Relaxed structures from a DFT study of these cases:
- an O vacancy with added N near the interface of amorphous HfO2 on amorphous In3GaZn2O8
- an O vacancy near the interface of amorphous HfO2 on amorphous In3GaZn2O8

They can include metastable forms and reference structures, such as a clean host or a free molecule. Learned potentials proposed many of the starting structures, and made any amorphous part.

A periodic cell (Ga10Hf40In30NO159Zn20, charge +5), relaxed in r2SCAN:
260
Lattice="11 0 0 0 11 0 0 0 26.6804" pbc="T T T"
N 8.856 0.68 0.146
In 1.741 9.273 0.184
O 4.614 5.73 0.311
O 6.109 8.612 0.319
O 4.383 0.224 0.546
O 3.496 8.263 0.645
O 7.794 10.834 0.593
Ga 1.097 4.083 0.76
O 10.759 5.407 1.05
Zn 5.104 1.916 1.122
O 0.385 7.864 1.089
In 9.956 2.041 1.456
O 7.112 5.41 1.622
O 8.878 7.613 1.618
Zn 6.959 7.477 1.756
In 10.01 9.443 1.882
In 4.739 9.596 1.902
O 0.99 10.324 1.902
O 2.177 5.071 1.99
O 0.834 2.754 2.11
In 3.826 6.471 2.088
O 6.671 2.329 2.332
In 9.035 5.399 2.393
Ga 0.882 6.454 2.366
Zn 7.424 0.464 2.528
In 1.988 1.042 2.592
O 3.759 2.226 2.579
O 9.387 0.339 2.669
Zn 6.115 4.119 2.662
O 5.359 7.732 2.848
O 9.274 3.328 2.939
O 2.25 7.388 3.164
O 3.258 10.425 3.24
Zn 3.202 3.875 3.443
O 5.943 10.665 3.4
O 4.768 5.081 3.534
O 10.675 5.984 3.7
In 1.722 9.173 3.924
Zn 4.504 0.871 3.958
O 10.502 9.117 3.975
Zn 7.887 2.54 4.1
In 0.118 3.654 4.188
O 8.046 5.698 4.295
O 0.739 1.37 4.367
In 10.023 0.119 4.725
In 5.814 6.688 4.736
O 7.401 8.199 4.671
In 9.364 7.425 4.758
O 2.009 4.023 4.902
O 8.039 0.742 4.958
In 6.725 9.955 5.377
O 3.595 1.396 5.502
O 7.082 3.163 5.717
O 9.814 3.709 5.734
O 3.915 6.977 5.762
Ga 8.115 4.735 5.935
O 1.932 9.156 5.954
In 1.639 1.328 6.333
O 4.827 9.755 6.337
In 2.686 5.362 6.367
O 6.379 5.591 6.379
O 10.812 0.091 6.618
O 9.884 8.083 6.619
Ga 3.492 8.484 6.725
Zn 5.521 3.625 6.923
Ga 4.32 0.447 6.951
In 7.646 1.483 7.065
Zn 0.39 9.192 7.115
O 7.556 10.397 7.217
O 5.601 1.623 7.449
O 8.854 5.411 7.499
O 1.001 5.66 7.468
O 3.866 4.26 7.577
In 10.601 4.073 7.763
O 2.764 0.336 7.874
O 0.911 2.383 7.981
Ga 9.126 7.162 7.99
O 9.14 2.376 8.114
Zn 6.416 6.084 8.213
O 3.018 8.123 8.489
In 10.358 0.625 8.632
O 6.378 4.093 8.794
O 7.515 7.645 8.754
Zn 1.406 6.75 9.046
O 0.564 9.804 8.959
In 7.058 9.749 9.125
O 10.398 7.093 9.314
Zn 5.444 1.377 9.492
Zn 2.096 2.108 9.479
In 2.672 9.968 9.548
In 4.369 4.472 9.642
O 4.979 10.441 9.567
O 7.322 1.203 9.668
O 9.097 10.079 9.745
In 8.052 3.409 9.773
O 10.065 4.304 9.845
O 5.323 6.423 9.807
O 3.995 2.47 9.934
O 2.658 5.668 10.207
Ga 10.518 8.839 10.322
O 10.46 1.268 10.565
O 2.303 0.566 10.79
Ga 9.777 5.976 10.805
In 3.729 7.37 10.762
O 1.303 7.956 10.784
O 7.982 5.316 11.147
In 6.982 7.125 11.064
O 1.635 3.038 11.24
O 6.634 9.155 11.171
In 8.554 0.614 11.262
O 9.14 7.718 11.359
O 3.518 9.227 11.565
Ga 5.136 10.18 11.556
In 10.6 3.091 11.669
O 8.488 2.733 11.769
Zn 0.76 0.408 11.895
In 3.56 1.977 12.001
O 4.029 4.123 12.068
In 2.016 4.884 12.092
O 10.793 9.724 12.12
O 5.437 0.937 12.221
O 10.838 5.311 12.2
O 5.234 6.865 12.465
In 1.286 8.339 12.831
Zn 8.035 4.275 12.861
O 8.037 10.751 13.035
In 9.076 8.833 13.139
O 10.75 1.504 13.19
Ga 4.959 5.198 13.184
O 2.359 6.551 13.366
O 2.559 1.029 13.612
O 6.37 4.18 13.713
O 5.17 9.904 13.657
O 1.133 3.922 13.928
Zn 5.763 8.07 13.949
O 10.622 7.563 13.959
O 7.617 7.678 13.991
Hf 6.355 0.421 14.185
Zn 3.342 10.37 14.315
O 9.142 4.641 14.402
Hf 10.935 5.623 14.359
Zn 9.74 0.717 14.695
Hf 1.109 2.062 14.688
O 2.171 8.795 14.725
O 4.285 5.282 14.949
O 5.115 1.956 14.99
Hf 3.071 6.909 15.313
O 8.11 0.195 15.44
O 0.451 0.024 15.483
Zn 8.18 6.699 15.498
Hf 5.768 3.889 15.639
O 4.791 8.006 15.631
O 10.32 2.454 15.706
O 1.398 5.839 15.856
O 7.439 2.698 16.235
O 5.806 10.814 16.152
O 2.372 2.444 16.26
O 9.889 5.955 16.293
O 3.123 10.706 16.287
Hf 9.107 3.897 16.383
O 6.915 5.385 16.357
Hf 1.341 9.681 16.59
Hf 4.258 1.266 16.727
O 7.548 7.9 17.015
Hf 7.735 0.865 17.249
O 2.4 7.739 17.225
Hf 5.767 8.954 17.159
O 4.743 3.446 17.328
O 10.708 8.282 17.36
Hf 0.502 6.382 17.592
O 10.873 4.047 17.672
O 9.533 10.636 17.936
Hf 1.7 3.167 17.966
O 5.858 1.288 18.203
O 8.343 4.57 18.267
Hf 6.785 5.977 18.341
O 5.131 7.343 18.275
Hf 8.946 8.688 18.312
O 7.196 10.021 18.371
O 8.994 2.066 18.451
O 1.797 10.155 18.522
O 3.232 1.862 18.618
O 2.007 5.048 18.623
O 4.655 9.824 18.755
Hf 3.321 8.191 19.039
O 0.674 1.847 19.189
Hf 5.057 2.963 19.308
Hf 9.793 3.792 19.448
O 8.06 7.089 19.412
O 10.529 5.885 19.479
Hf 9.958 0.638 19.567
O 5.681 4.896 19.645
O 1.322 7.672 19.661
Hf 2.43 0.472 19.93
Hf 6.084 10.98 19.947
O 3.479 6.591 20.302
O 9.733 8.744 20.304
O 6.668 2.257 20.378
O 8.184 0.005 20.549
Hf 1.486 5.74 20.525
O 4.426 0.976 20.627
O 2.964 9.545 20.79
O 3.888 3.508 20.9
O 0.504 3.94 20.896
O 8.637 4.672 20.876
O 0.461 10.94 20.863
O 9.508 2.219 21.085
Hf 9.287 6.577 21.058
Hf 0.76 8.914 21.196
Hf 4.462 5.352 21.586
O 6.049 9.736 21.581
O 2.165 1.636 21.731
Hf 7.557 3.228 21.829
O 0.188 6.864 21.916
Hf 0.327 2.255 22.022
O 7.833 7.699 22.002
Hf 8.26 9.612 21.951
O 6.398 4.88 22.237
O 2.408 5.577 22.353
Hf 4.021 2.091 22.473
Hf 4.151 9.131 22.493
O 4.995 7.157 22.56
O 10.264 9.27 22.672
O 2.088 8.496 22.805
O 6.075 2.088 22.958
O 4.062 0.027 23.111
O 8.854 5.733 23.208
Hf 6.867 6.507 23.332
O 4.168 4.049 23.386
O 0.365 3.354 23.709
Hf 1.567 6.784 23.682
O 0.154 0.795 23.822
O 8.317 3.073 23.811
O 8.303 10.36 23.85
O 3.233 1.94 24.501
Hf 9.706 4.47 24.468
O 6.34 8.188 24.481
Hf 10.338 10.032 24.455
O 3.865 9.085 24.734
Hf 6.809 2.004 24.779
O 5.843 5.715 24.936
O 0.118 5.935 24.896
O 3.131 6.321 24.91
O 5.991 0.218 25.115
Hf 1.224 2.005 25.119
Hf 3.884 0.072 25.178
O 0.551 8.526 25.229
Hf 4.012 4.43 25.303
Hf 7.246 9.579 25.516
O 8.975 8.505 25.567
O 8.524 1.324 25.709
Hf 4.72 7.471 25.707
O 1.892 0.174 25.889
O 8.739 5.408 25.969
O 5.682 3.118 26.061
O 2.305 3.658 26.12
O 10.804 2.901 26.348
Hf 10.129 7.039 26.313
Zn 6.815 5.039 26.465
O 9.942 10.803 26.54

A periodic cell (Ga10Hf40In30NO159Zn20, charge +4, net moment 1 μB), relaxed in r2SCAN:
260
Lattice="11 0 0 0 11 0 0 0 26.6804" pbc="T T T"
O 6.08 8.355 0.134
In 1.629 9.207 0.175
O 4.441 5.553 0.426
O 4.341 0.112 0.595
Ga 0.931 4.162 0.657
O 10.3 5.349 0.728
O 3.364 8.169 0.654
O 7.856 10.602 0.725
Zn 4.937 1.884 1.121
O 0.114 7.905 1.074
In 9.515 2.421 1.164
O 7.046 5.526 1.489
O 1.813 5.372 1.709
Zn 6.803 7.511 1.756
In 9.768 9.618 1.76
O 0.797 10.386 1.756
O 0.548 2.888 2.021
In 4.527 9.513 1.951
In 3.615 6.328 2.2
O 6.489 2.395 2.333
Zn 5.912 4.243 2.343
O 8.621 7.856 2.259
In 1.745 1.165 2.41
In 8.896 5.528 2.411
Ga 0.717 6.676 2.361
O 9.274 0.681 2.489
Zn 7.303 0.566 2.602
O 3.583 2.208 2.559
O 5.171 7.665 2.825
O 9.081 3.478 2.919
O 3.026 10.493 3.145
O 2.113 7.526 3.185
O 5.801 10.642 3.334
O 4.671 4.978 3.589
O 10.552 6.074 3.626
Zn 4.303 0.766 3.905
In 1.475 9.319 3.861
O 10.318 9.396 3.905
Zn 7.651 2.724 4.019
Zn 3.476 3.446 4.089
In 0.072 3.786 4.057
O 0.709 1.481 4.309
O 7.909 5.804 4.309
In 9.113 7.668 4.55
In 9.889 0.402 4.576
O 7.857 0.83 4.832
O 1.94 4.243 4.833
In 5.703 6.686 4.757
O 7.135 8.241 4.888
O 3.533 1.69 5.397
In 6.582 10.08 5.365
O 7.081 3.263 5.741
O 9.836 3.84 5.68
O 3.797 7.135 5.685
Ga 8.117 4.835 5.919
O 1.792 9.46 5.873
O 4.633 10.017 6.169
In 1.505 1.295 6.295
In 2.61 5.517 6.361
O 6.308 5.65 6.426
O 10.603 0.218 6.525
O 9.815 8.081 6.473
Ga 3.346 8.687 6.581
Ga 4.24 0.692 6.891
In 7.604 1.578 7.032
Zn 5.517 3.784 6.958
Zn 0.209 9.298 7.012
O 7.443 10.511 7.194
O 5.556 1.774 7.435
O 3.812 4.388 7.55
O 8.805 5.44 7.529
O 0.969 5.745 7.518
In 10.595 4.141 7.725
O 2.722 0.458 7.836
Ga 9.126 7.207 7.917
O 0.859 2.414 7.951
O 9.098 2.473 8.082
Zn 6.357 6.206 8.24
O 2.91 8.234 8.303
In 10.304 0.719 8.6
O 7.524 7.717 8.731
O 6.332 4.207 8.837
O 0.498 9.9 8.852
Zn 1.461 6.883 9.045
In 7.024 9.805 9.105
O 10.386 7.185 9.271
Zn 2.099 2.105 9.417
Zn 5.418 1.429 9.479
In 2.642 9.925 9.535
O 7.297 1.3 9.639
In 4.319 4.568 9.627
O 4.956 10.494 9.572
In 8.043 3.507 9.748
O 9.056 10.153 9.722
O 10.084 4.361 9.827
O 3.976 2.544 9.9
O 5.281 6.541 9.867
O 2.646 5.769 10.258
Ga 10.497 8.925 10.27
O 10.441 1.311 10.546
O 2.312 0.568 10.735
O 1.329 8.146 10.709
Ga 9.814 6.035 10.773
In 7.022 7.187 11.033
O 8.015 5.376 11.139
In 3.77 7.31 11.13
In 8.514 0.685 11.236
O 1.65 3.05 11.22
O 6.639 9.207 11.165
O 9.167 7.776 11.349
In 10.609 3.128 11.64
O 3.541 9.267 11.63
Ga 5.146 10.229 11.56
O 8.499 2.796 11.738
Zn 0.771 0.465 11.853
In 3.575 1.999 11.963
O 4.061 4.162 12.066
In 2.035 4.879 12.115
O 10.808 9.783 12.105
O 5.447 0.968 12.226
O 10.879 5.359 12.18
O 5.402 6.84 12.56
Zn 8.034 4.322 12.842
In 1.335 8.427 12.807
O 8.062 10.808 13.011
In 9.131 8.895 13.134
O 10.813 1.546 13.177
Ga 5.021 5.159 13.234
O 2.601 6.67 13.191
O 2.604 1.064 13.596
O 6.402 4.091 13.739
O 5.235 9.93 13.699
O 1.179 3.969 13.947
O 10.708 7.592 13.91
O 7.725 7.745 14.046
Zn 5.876 8.116 14.001
Hf 6.422 0.43 14.239
Hf 10.956 5.66 14.348
Zn 3.393 10.423 14.333
O 9.156 4.699 14.367
Zn 9.809 0.692 14.677
Hf 1.165 2.074 14.704
O 2.25 8.808 14.714
O 4.341 5.276 14.983
O 5.149 1.917 15.051
Hf 3.174 6.967 15.298
O 8.194 0.117 15.427
O 0.557 0.031 15.47
Zn 8.24 6.68 15.506
O 10.329 2.418 15.646
Hf 5.819 3.844 15.693
O 4.899 8.003 15.673
O 1.475 5.925 15.774
O 7.507 2.637 16.234
O 5.915 10.802 16.226
O 2.407 2.378 16.315
Hf 9.158 3.882 16.323
O 9.985 5.925 16.285
O 3.217 10.681 16.315
O 7.006 5.339 16.361
Hf 1.423 9.697 16.635
Hf 4.359 1.22 16.825
O 7.645 7.852 17.04
O 2.554 7.721 17.244
Hf 5.874 8.913 17.23
Hf 7.828 0.781 17.273
O 10.867 8.23 17.286
O 4.828 3.355 17.374
O 10.964 3.916 17.618
Hf 0.624 6.33 17.58
O 9.621 10.623 17.866
Hf 1.767 3.054 18.044
O 8.489 4.463 18.188
O 5.969 1.235 18.311
O 5.288 7.28 18.333
Hf 9.124 8.679 18.251
Hf 6.989 5.932 18.365
O 7.308 9.982 18.436
O 8.952 1.858 18.63
O 2.107 4.971 18.613
O 1.808 10.194 18.559
O 3.323 1.805 18.709
O 4.733 9.758 18.791
Hf 3.463 8.086 19.095
O 0.655 1.792 19.267
Hf 5.221 2.94 19.39
Hf 9.892 3.532 19.389
O 10.646 5.786 19.433
O 8.308 7.062 19.43
O 5.906 4.815 19.602
O 1.447 7.581 19.654
Hf 9.97 0.332 19.755
Hf 2.532 0.405 20.029
O 10.093 9.105 19.997
Hf 6.199 10.929 20.031
O 3.618 6.506 20.382
Hf 1.576 5.656 20.506
O 6.723 2.13 20.592
O 4.515 0.868 20.722
O 8.609 4.433 20.676
O 3.003 9.447 20.811
O 8.174 10.756 20.828
O 0.512 3.896 20.896
O 4.101 3.479 20.988
Hf 9.373 6.223 21.035
O 0.619 10.95 21.032
O 9.594 2.034 21.124
Hf 0.797 8.858 21.166
O 5.986 9.558 21.609
O 2.309 1.676 21.771
Hf 4.536 5.336 21.81
O 0.211 6.817 21.865
Hf 0.414 2.164 22.008
Hf 7.716 3.141 21.984
O 8.088 7.427 22.033
Hf 7.954 9.413 22.323
O 6.491 4.818 22.36
O 2.432 5.486 22.361
Hf 4.174 2.036 22.536
Hf 4.154 8.997 22.581
O 10.153 9.2 22.668
O 5.001 7.093 22.82
O 2.107 8.413 22.851
O 8.963 5.13 23.026
O 4.152 10.949 23.174
O 6.178 2.156 23.265
O 4.179 4.007 23.468
Hf 7.205 6.304 23.546
O 0.436 3.261 23.714
Hf 1.538 6.67 23.664
O 0.249 0.718 23.786
O 8.623 2.601 23.788
O 6.915 8.332 24.046
O 8.38 10.539 24.017
Hf 10.364 10.03 24.392
O 3.299 1.887 24.553
Hf 9.699 4.135 24.666
O 0.09 5.765 24.818
O 4.057 8.995 24.777
Hf 7.064 1.931 25.014
O 3.019 6.183 24.967
Hf 1.305 1.94 25.085
O 5.816 5.721 25.052
O 0.558 8.383 25.143
Hf 3.965 0.003 25.215
O 6.072 0.174 25.288
O 8.486 5.995 25.338
Hf 4.022 4.217 25.417
Hf 7.226 9.496 25.563
O 1.913 0.05 25.829
Hf 4.55 7.246 25.775
O 9.119 8.771 25.873
O 5.515 2.901 26.105
Hf 10.14 7.004 26.09
O 10.812 2.897 26.196
O 8.245 3.341 26.196
O 2.283 3.524 26.219
Zn 7.046 4.918 26.362
O 9.78 0.224 26.451
N 8.496 0.515 26.567

A periodic cell (Ga10Hf40In30NO159Zn20, charge +3), relaxed in r2SCAN:
260
Lattice="11 0 0 0 11 0 0 0 26.6804" pbc="T T T"
O 6.057 8.424 0.149
In 1.638 9.205 0.181
O 4.435 5.579 0.406
O 4.297 0.121 0.601
Ga 0.888 4.142 0.675
O 10.304 5.37 0.744
O 3.366 8.162 0.656
O 7.863 10.619 0.751
Zn 4.931 1.889 1.102
In 9.465 2.296 1.13
O 0.137 7.896 1.081
O 7.025 5.51 1.492
O 1.809 5.318 1.746
Zn 6.809 7.508 1.726
In 9.759 9.624 1.715
O 0.815 10.354 1.781
In 4.556 9.502 1.928
O 0.525 2.831 2.007
In 3.612 6.324 2.182
O 8.628 7.832 2.24
O 6.478 2.352 2.343
In 1.752 1.137 2.406
Zn 5.939 4.207 2.377
In 8.887 5.487 2.393
Ga 0.709 6.645 2.36
Zn 7.311 0.506 2.521
O 9.299 0.61 2.564
O 3.58 2.196 2.555
O 5.181 7.647 2.822
O 9.067 3.428 2.875
O 3.052 10.467 3.147
O 2.111 7.479 3.2
O 5.82 10.623 3.337
O 4.664 4.96 3.579
O 10.542 6.031 3.622
In 1.489 9.293 3.838
Zn 4.324 0.761 3.882
O 10.338 9.338 3.898
Zn 7.67 2.646 4.008
In 0.055 3.73 4.027
Zn 3.458 3.441 4.063
O 0.718 1.45 4.311
O 7.9 5.775 4.291
In 9.124 7.638 4.524
In 9.905 0.333 4.588
In 5.71 6.665 4.739
O 7.877 0.803 4.884
O 1.917 4.17 4.863
O 7.15 8.21 4.906
O 3.551 1.663 5.391
In 6.595 10.056 5.358
O 7.074 3.239 5.719
O 9.83 3.809 5.665
O 3.806 7.097 5.691
Ga 8.114 4.806 5.896
O 1.803 9.416 5.861
O 4.649 9.979 6.183
In 1.52 1.306 6.284
In 2.607 5.483 6.347
O 6.306 5.625 6.415
O 10.628 0.195 6.534
O 9.819 8.063 6.463
Ga 3.353 8.655 6.574
Ga 4.249 0.663 6.876
Zn 5.519 3.76 6.942
In 7.611 1.554 7.012
Zn 0.224 9.273 7
O 7.437 10.485 7.206
O 5.562 1.749 7.435
O 3.813 4.36 7.544
O 8.806 5.421 7.507
O 0.974 5.72 7.517
In 10.589 4.121 7.708
O 2.729 0.449 7.829
Ga 9.129 7.188 7.902
O 0.861 2.402 7.951
O 9.097 2.448 8.079
Zn 6.366 6.185 8.226
O 2.917 8.216 8.306
In 10.312 0.698 8.596
O 7.53 7.692 8.733
O 6.337 4.189 8.831
O 0.504 9.877 8.851
Zn 1.464 6.866 9.036
In 7.027 9.785 9.107
O 10.386 7.165 9.262
Zn 2.105 2.093 9.412
Zn 5.418 1.41 9.467
In 2.648 9.919 9.521
In 4.324 4.553 9.615
O 4.953 10.478 9.579
O 7.296 1.287 9.655
In 8.042 3.481 9.745
O 9.061 10.137 9.725
O 10.08 4.343 9.818
O 3.98 2.53 9.901
O 5.286 6.525 9.858
O 2.652 5.751 10.252
Ga 10.504 8.905 10.264
O 10.445 1.299 10.543
O 2.314 0.555 10.732
O 1.328 8.119 10.708
Ga 9.816 6.018 10.764
In 7.025 7.169 11.028
O 8.018 5.36 11.138
In 3.772 7.299 11.114
In 8.521 0.67 11.239
O 1.653 3.038 11.218
O 6.637 9.189 11.162
O 9.171 7.76 11.343
In 10.611 3.118 11.637
O 3.537 9.252 11.629
Ga 5.145 10.214 11.564
O 8.503 2.782 11.742
Zn 0.774 0.457 11.853
In 3.578 1.989 11.961
O 4.063 4.15 12.069
In 2.039 4.869 12.112
O 10.815 9.772 12.098
O 5.446 0.955 12.229
O 10.884 5.346 12.172
O 5.4 6.833 12.555
Zn 8.04 4.311 12.844
In 1.347 8.42 12.803
O 8.062 10.788 13.011
In 9.137 8.882 13.124
O 10.814 1.54 13.179
Ga 5.019 5.155 13.236
O 2.599 6.657 13.195
O 2.607 1.055 13.594
O 6.404 4.091 13.738
O 5.235 9.917 13.697
O 1.188 3.962 13.947
O 10.713 7.586 13.9
O 7.727 7.735 14.036
Zn 5.876 8.104 14.006
Hf 6.42 0.424 14.239
Hf 10.968 5.655 14.345
Zn 3.396 10.416 14.338
O 9.177 4.679 14.358
Zn 9.816 0.691 14.689
Hf 1.171 2.068 14.707
O 2.256 8.801 14.712
O 5.16 1.917 15.049
O 4.345 5.28 14.984
Hf 3.175 6.97 15.307
O 8.188 0.146 15.427
O 0.559 0.023 15.466
Zn 8.251 6.7 15.512
O 10.346 2.417 15.66
Hf 5.827 3.848 15.698
O 4.904 8.003 15.68
O 1.479 5.926 15.781
O 7.512 2.655 16.243
O 5.911 10.8 16.223
O 2.409 2.378 16.313
Hf 9.171 3.888 16.323
O 7.013 5.351 16.348
O 9.987 5.937 16.266
O 3.218 10.683 16.314
Hf 1.425 9.7 16.65
Hf 4.36 1.227 16.825
O 7.649 7.875 17.036
Hf 5.869 8.924 17.244
Hf 7.827 0.796 17.282
O 2.556 7.731 17.257
O 10.865 8.234 17.295
O 4.814 3.351 17.359
O 10.983 3.961 17.609
Hf 0.618 6.326 17.589
O 9.611 10.643 17.865
Hf 1.777 3.076 18.043
O 8.521 4.498 18.176
O 5.966 1.242 18.307
O 5.291 7.288 18.341
Hf 9.124 8.699 18.261
Hf 7.011 5.946 18.351
O 7.303 9.995 18.447
O 8.957 1.889 18.614
O 2.11 4.994 18.631
O 1.791 10.234 18.553
O 3.324 1.822 18.711
O 4.724 9.766 18.797
Hf 3.469 8.087 19.118
O 0.65 1.829 19.241
Hf 5.221 2.948 19.393
Hf 9.907 3.559 19.396
O 10.647 5.809 19.446
O 8.313 7.085 19.432
O 5.952 4.79 19.531
O 1.454 7.608 19.681
Hf 9.969 0.36 19.757
Hf 2.536 0.427 20.034
O 10.095 9.136 19.998
Hf 6.206 10.947 20.053
O 3.63 6.516 20.416
Hf 1.567 5.681 20.529
O 6.734 2.14 20.58
O 4.519 0.898 20.725
O 8.609 4.455 20.671
O 3.001 9.475 20.813
O 8.176 10.778 20.84
O 0.51 3.921 20.906
O 4.142 3.524 21.013
O 0.619 10.982 21.026
O 9.609 2.056 21.099
Hf 9.357 6.251 21.054
Hf 0.777 8.889 21.192
O 5.979 9.589 21.626
O 2.309 1.726 21.736
Hf 4.498 5.37 21.901
O 0.192 6.849 21.876
Hf 0.409 2.177 22.025
Hf 7.686 3.186 21.98
O 8.067 7.466 22.033
O 6.473 4.872 22.367
O 2.402 5.517 22.393
Hf 7.968 9.45 22.366
Hf 4.162 2.065 22.555
Hf 4.141 9.042 22.59
O 10.124 9.244 22.691
O 4.978 7.144 22.881
O 2.089 8.451 22.852
O 8.945 5.177 23.02
O 4.136 10.987 23.173
O 6.17 2.186 23.255
O 4.152 4.027 23.507
Hf 7.209 6.364 23.573
O 0.274 0.738 23.749
O 8.635 2.615 23.733
O 0.424 3.277 23.724
Hf 1.515 6.717 23.7
O 8.377 10.597 24.04
O 6.943 8.382 24.103
O 3.246 1.898 24.547
Hf 10.376 10.085 24.455
Hf 9.67 4.16 24.66
O 0.071 5.782 24.818
O 4.011 9.034 24.778
Hf 7.098 1.936 25.002
O 5.806 5.757 25.046
O 3 6.225 24.983
Hf 1.255 1.951 25.108
O 0.559 8.392 25.146
Hf 3.938 0.038 25.221
O 6.026 0.22 25.293
O 8.476 6.034 25.34
Hf 3.997 4.237 25.465
Hf 7.27 9.618 25.618
Hf 4.563 7.293 25.742
O 1.873 0.051 25.828
O 9.123 8.771 25.913
O 5.488 2.91 26.111
O 8.198 3.411 26.097
Hf 10.133 7.02 26.104
O 10.768 2.94 26.196
O 2.26 3.526 26.239
O 9.862 0.209 26.323
Zn 7.012 4.943 26.353
N 8.536 0.666 26.583
